zinc lead bromide (ZnPbBr₄) (space group P2/m, no. 10) by SevenNet-l3i5+D3(BJ) (machine-learned potential) -> highest zone-centre vibration of the computed cell 152.9 cm⁻¹
calcium tin selenide (CaSn₃Se₄) (space group Pm3̄m, no. 221) by DFT-r2SCAN -> highest zone-centre vibration of the computed cell 173.6 cm⁻¹
BiSb₃O₈ (space group C2, no. 5) by DFT-r2SCAN -> highest zone-centre vibration of the computed cell 788.3 cm⁻¹, energy of mixing from BiO2 and SbO2 in the C2/c structure -114.9 meV/atom
BaIBr (space group F-43m) by PET-OMat-S+D3(BJ) (machine-learned potential) -> highest zone-centre vibration of the computed cell 103.3 cm⁻¹, energy of mixing from BaI2 and BaBr2 in the Fm-3m structure 26.12 meV/atom